GGA-PBEsol predicts that tetragonal Ag3TiZr2 (P4/mmm, #123) (remark: doubtful) has a magnetization M of 0.13 μB/atom. SCAN gives monoclinic HSbTe2 (C2/m, #12) a strong optical absorption onset E_onset at 10 μm⁻¹ of 1.519 eV, an optical reflectance for 589 nm light of 48.37 %, an index of refraction n for 589 nm light of 4.688, an extinction coefficient k at 589 nm of 1.992, an index of refraction n for 193 nm light of 1.192 and an extinction coefficient k at 193 nm of 1.314. HSE predicts that hexagonal K4Na2SbBi (P-6m2, #187) has an average volume per atom of 38.8 Å3/atom. HSE06+D3(BJ) predicts that triclinic C3I6 (P-1, #2) (same cell size and shape as C3Br6) has a calculated band-gap energy of 0.86 eV.